crystal  space group  case  functional  remark  result
clean TiC(100)  -  ordered monolayer of the thiol C6H6S (R-SH → RS* + ½ H2, R = phenyl), 3.06 molecules per nm², 2 per cell  r2SCAN+rVV10 on rev-vdW-DF2 geometries  this kind of calculation missed its lab check; such changes were mostly too negative  ΔΦ -1.51 eV
C on O's site with added H near the interface of amorphous HfO2 on amorphous InGaZnO4  -  1.0 Å into the amorphous InGaZnO4 from interface 2  HSE06 hybrid DFT  one site in one model  spin-only total magnetic moment of the supercell, charge state +2 1 μ_B; max. Hirshfeld spin per atom (C, q = +2) 0.46 μ_B
zinc-blende InP  F-43m  N on P's site next to a vacancy of In, charge -2, spin 1/2, about Cs symmetry, nucleus: In with 4 P at 2.55 to 2.58 Å, 2.56 Å from the atom with the most spin, mean of 2 alike  HSE06 hybrid DFT  the isotropic part lacks core polarization  ¹¹⁵In HFC tensor principal value closest to zero -86.6 MHz; indium-115 hyperfine tensor eigenvalue with the second-largest absolute value -90.2 MHz; principal ¹¹⁵In hyperfine coupling constant of largest magnitude -95.7 MHz
Sn interstitial in a-Ta3N5  -  charge +4, mean over cells  PBEsol on r2SCAN geometries  not checked against measurements; a learned potential made the glass  migration barrier over 10 Å from the lowest-energy site 4.78 eV
2H-MoS2  P63/mmc  Ta on Mo's site next to interstitial H, 2H polytype, at the measured lattice, charge 0, C2v symmetry, local vibrational mode: the 3rd highest of 4  HSE06 hybrid DFT  -  ν_harm 704 cm-1
Ru_Ti defect 1.8 Å beneath the Si-terminated (111) surface of C54-TiSi2  -  axes a < b < c  rev-vdW-DF2  the clean surface is partly reconstructed  Ru–Ti NN distance 3.06 Å
interstitial O in the near-interface region of the Al2O3/As-terminated In0.5Ga0.5As(001) system  -  0.0 Å into the amorphous Al2O3 from interface 1, the upper As-terminated (001) face of In0.5Ga0.5As against Al2O3, bonded to 2 Al + 1 Ga at charge 0, bonded to 2 Al at charge -2  HSE06 hybrid DFT  one site in one model; one charge is only metastable; the glass itself may hold the carrier; the defect moves or rebonds away from this site; this method missed its lab check  trap energy ET − EV for the 0/-2 transition, with respect to the In0.5Ga0.5As valence band 0.99 eV; (0/-2) charge transition level below the CBM of In0.5Ga0.5As -0.47 eV; defect level (0/-2) above EV of a-Al2O3 5.06 eV; Ec − E(0/-2), amorphous Al2O3 0.38 eV
bare W(110)  -  surface W atom (bonded to 10 W, and to O of the adsorbate; 0.1 Å above the adsorbate-free surface's top heavy atom; one of 2 alike) beside intact adsorbed butanal, coverage 0.88 per nm²  PBEsol ΔSCF on r2SCAN+rVV10 geometries  its lab check passed, but had no case like this  W 4f7/2 binding energy (referenced to the Fermi level, calibrated to one measured line) 31.40 eV; W 4f7/2 relative binding energy (substrate line set to zero) 0.01 eV
reaction of [Pb(C2H4NO2)(H2O)3]⁺ with C2H4NO2⁻ in water yielding dissolved [Pb(C2H4NO2)2] plus 3 H2O  -  ligand, in any protonation state: glycinate  r2SCAN-D4/SMD//B3LYP-D4 with no outer waters  the same calculation in ωB97M-V/SMD missed its lab check; the method's mean absolute error on like measurements is 10.1 log units  decadic logarithm of the complexation constant at 25 °C 10.1
cyclo[CH(SiI)CHCHCHCH] adsorbed on Co/Si-terminated CoSi2(110)  -  -  rev-vdW-DF2  -  length of the longest C-C bond within the adsorbed species 1.55 Å
Mg-doped AlAs (F-43m, 6.8×10²⁰ cm⁻³, 3.12% of Al sites substituted)  -  periodic array of neutral dopants, at the undoped r2SCAN lattice, no spin-orbit coupling  r2SCAN meta-GGA  the same calculation in HSE06 missed its lab check  calculated carrier-induced bandgap shift at matched hole density (undoped host, uniform neutralising background) 0.025 eV; optical mass of the pristine host at the same hole density with compensating jellium 0.554 m_0; unscreened Drude plasma frequency of the pure host with equivalent jellium-compensated hole doping 1.30 eV
CdTe (F-43m) with Li on 3.12% of the Cd sites (4.5×10²⁰ cm⁻³)  -  periodic array of neutral dopants, at the undoped r2SCAN+rVV10 lattice, no spin-orbit coupling  r2SCAN meta-GGA  the same calculation in HSE06 missed its lab check  calculated carrier-induced bandgap shift at matched hole density (undoped host, uniform neutralising background) 0.014 eV; blue shift of the absorption edge of the undoped host at the same hole concentration in jellium 0.261 eV; optical mass of the pristine host at the same hole density with compensating jellium 0.617 m_0; unscreened Drude plasma frequency of the pure host with equivalent jellium-compensated hole doping 1.00 eV
α-cristobalite SiO2(101) with 4.9 single silanols per nm²  -  reaction O-V(NMe2)3* + H2O + H2O → O-V(NMe2)2(OH)* + HNMe2 + H2O (co-reactant's ligand exchange; following O-H* + V(NMe2)4 → O-V(NMe2)3* + HNMe2; the grafted V is bonded to one O of the surface), 1.63 nm² cell  rev-vdW-DF2//r2SCAN+rVV10  not checked against measurements; the reference surface isn't in its lowest form; the reference surface relaxed to a lower form  coadsorption energy of the two molecules prior to reaction (negative when bound) -0.52 eV; reaction energy from separated reactants to separated products -0.04 eV; E_rxn at the most stable site found (separated products vs. separated reactants) -0.32 eV; reaction energy from separated reactants to adsorbed products, before desorption -0.99 eV; total E_des of the two product gases 0.95 eV
gaseous Hf(NCO)  -  name: (isocyanato)hafnium  binary-encounter-Bethe (BEB) theory on Hartree-Fock orbitals with an ωB97M-V threshold  not checked against measurements; its ionization threshold is unsure  electron-impact total ionization cross section (TICS) at 8 eV 0.513 Å²; electron-impact total ionization cross section (TICS) at 10 eV 1.74 Å²; electron-impact total ionization cross section (TICS) at 12 eV 2.74 Å²; electron-impact total ionization cross section (TICS) at 15 eV 4.19 Å²
cubic Y2O3  Ia-3, cubic  Y-site Zr paired with a native O interstitial, charge -1, on the Y site with 6 O at 2.25 to 2.33 Å, atom: Zr with 7 O at 2.06 to 2.48 Å, part of the defect  HSE06 ΔSCF on r2SCAN geometries  such values missed their lab check, which had only other elements  ΔEB(Zr 3d) relative to Zr_Y (q = +1) -0.66 eV
product complex of the vapor-phase ligand exchange Pt(C5H7O2)2 + SiCl4 → Pt(C5H7O2)Cl + SiCl3OC(CH3)(CHC(CH3)(O))  -  singlet; acac: acetylacetonate  r2SCAN-D4//ωB97X-D3(BJ)  not checked against measurements  ΔH(298 K) relative to separated reactants -14.1 kJ/mol
Si(100)-(2×1), with one NH2 and one H on each dimer, and every NH2 on the same side of the row  -  recoil ejection of H from the surface, kick along the outward normal to the H atom, which has 1 H-Si bond to the surface and lies 0.89 Å below the highest atom, 1.18 nm² cell at 0 K  HSE06 on r2SCAN geometries  the same calculation in r2SCAN missed its lab check on differences between elements' cohesive energies  energy to remove a neutral H atom to infinity without relaxation 3.48 eV
the gas-phase dissociation Y(tBu)Cl2 → Y(tBu)Cl + Cl  -  -  CCSD(T)//ωB97X-D3(BJ)  not checked against measurements  bond dissociation energy D_0 5.39 eV
reaction Ru(chd)(CO)3* → Ru(cyclo[CH2CHCHCHCHCH])(CO)3* + H* on Ru/Si-terminated CsCl-type RuSi(110)  -  chd: 1,3-cyclohexadiene  rev-vdW-DF2  this method puts whole depositions too far uphill; an adsorbate's ring lies on the surface, and has nearly left its metal  energy of reaction with all species adsorbed separately 0.03 eV
Al(C2H5)F2* dissociation to Al(C2H5)F* + F* on the RuAl(110) surface exposing both Al and Ru  -  -  rev-vdW-DF2  this method puts whole depositions too far uphill  energy of reaction with all species adsorbed separately 0.58 eV
hydrogen-terminated Si0.5Ge0.5(100) (2×1 reconstruction, one hydrogen atom at each end of every dimer)  -  band of the rock of CH2 bonded to C and N (mixed with the rock of CH3 bonded to C; 2 modes per cell) at the reacting site after the step Si-H* + Hf(NEtMe)4 → Si-Hf(NEtMe)3* + HNEtMe, 1.2 nm² cell  DFT (PBEsol)  not checked against measurements; one random arrangement of the alloy; the product may have lower forms; rough, from few k-points  total in-plane IR intensity per cell (both components added) 15 km/mol
1,5-cyclooctadiene* → cyclo[CH2CH2CHCHCH2CHCHCH]* + H* over Rh(100)  -  cod: 1,5-cyclooctadiene  r2SCAN+rVV10//rev-vdW-DF2  not checked against measurements  energy of reaction with all species adsorbed separately -0.64 eV
amorphous In-Ga-Zn-O (In:Ga:Zn = 3:2:1)  -  O atom (bonded to 1 In and 3 Ga; to 1 In and 2 Ga without the defect; 3.23 Å from the defect) at an O vacancy holding two H (charge +2; as one H on metal and a hydroxyl; the missing O was bonded to 2 In and 2 Ga; nearest metals Ga at 1.7 Å, In at 2.3 Å, In at 2.4 Å, Ga at 2.6 Å and In at 3.5 Å)  r2SCAN meta-GGA  such values missed their lab check; a learned potential made the glass; the sign means little, as η is near 1  ¹⁷O C_Q 1.41 MHz; asymmetry ηQ of the quadrupole coupling tensor 0.96
reaction intermediate of IrCl(CO)3 + Si2H6 → IrH(CO)3 + SiH3SiH2Cl (ligand exchange, gas phase)  -  singlet, whose only reacting bonds are the old Ir-Cl and the new Ir-H  ωB97M-V//ωB97X-D3(BJ)  not checked against measurements  ΔH(298 K) relative to separated reactants -67.7 kJ/mol
short-circuited W(110)/wurtzite ZnO(0001)/W(110) capacitor  -  8 cation planes thick, bcc W strained to fit the film, single domain  r2SCAN+rVV10  not checked against measurements; an interface reacted; a band edge is near the Fermi level in r2SCAN+rVV10, so carriers may spill into the film  out-of-plane polarization at the film center normalized to the bulk value 101 %
Be/Hf co-doped rocksalt GaN with 8.33% Be and 8.33% Hf on the cation sites  -  stress-free, one quasi-random Ga40Be4Hf4N48 cell  r2SCAN+rVV10  not checked against measurements  a-axis length 4.246 Å
ZnGaInO4  P2/m, monoclinic  Ga-site Os, Ga and Zn ordered in rows, charge 0, spin 3/2, about Cs symmetry, nucleus: Os with 5 O at 1.95 to 2.22 Å, part of the defect and with the most spin  DD-PBE0 on HSE06 geometries  transition-metal guests' couplings missed their lab check; the orbital term is left out, and may be large; the isotropic part lacks core polarization  ¹⁸⁹Os anisotropic hyperfine parameter b (A∥ = a + 2b) -31.9 MHz
HfO2  Pca2_1, orthorhombic  O-site C paired with Hf-site Sr, charge -1, at a 3-fold site of O, C1 symmetry, local vibrational mode: the highest of 2, mainly a stretch of O-C  r2SCAN meta-GGA  its lab check passed, but had no case like this  change in harmonic wavenumber when the defect's carbon-12 atom is replaced by carbon-13 -22.0 cm-1; harmonic isotopic shift on replacing ¹⁶O with ¹⁸O at a site 1.47 Å from the defect's C -14.9 cm-1
h-BN  P6_3/mmc, hexagonal  B-site Be paired with a N-site vacancy, at the measured lattice, charge -1, spin 1/2, about C2v symmetry, nucleus: N with 3 B at 1.44 to 1.45 Å, 3.35 Å from the atom with the most spin, mean of 4 alike  r2SCAN on HSE06 geometries  -  ¹⁴N nuclear quadrupole coupling constant -0.07 MHz; net unpaired spin inside the atomic Voronoi polyhedron 0.011 electrons
amorphous In-Ga-Zn oxide (In:Ga:Zn = 2:1:1)  -  O atom (bonded to 2 In and 2 Zn; 2.58 Å from the defect) at an O vacancy holding one H (charge -1; as H on metal; the missing O was bonded to 3 In and 1 Zn; nearest metals In at 1.8 Å, In at 2.1 Å, Zn at 2.2 Å, In at 2.3 Å and Ga at 3.2 Å)  HSE06 on r2SCAN geometries  such values missed their lab check; a learned potential made the glass; it may ionize in a larger cell; metals trap two of the electrons, and in HSE06 such forms are almost never as stable as charge +1  ¹⁷O C_Q -2.84 MHz
rock salt AlN with Be on 16.7% of the cation sites and Ge on 16.7% of the cation sites  -  stress-free, one quasi-random Al32Be8Ge8N48 cell  HSE06 on r2SCAN+rVV10 geometries  not checked against measurements  VBO vs. wurtzite phase, anion-site alignment 0.15 eV; conduction band minimum relative to that of the wurtzite phase, anion-aligned -0.22 eV
reaction AlH3(N(CH3)3)* → AlH2(N(CH3)3)* + H* on Al/Ni-terminated NiAl(110) precovered with 3.0 Me-amd per nm²  -  1.64 nm² cell, Me-amd: N,N'-dimethylacetamidinate  harmonic transition-state theory on optB88-vdW//rev-vdW-DF2  the same calculation in rev-vdW-DF2 missed its lab check on clean surfaces' barriers; getting through the layer probably has a higher barrier; may be too fast, as any rise to the separated fragments isn't counted  log10 of the forward rate coefficient in s⁻¹ at 200 °C 5.9; log10 of the forward rate coefficient in s⁻¹ at 300 °C 6.6; log10 of the forward rate coefficient in s⁻¹ at 400 °C 7.0; log₁₀ of the reaction probability per gas-surface collision at 300 °C, without blocking by the layer -4.7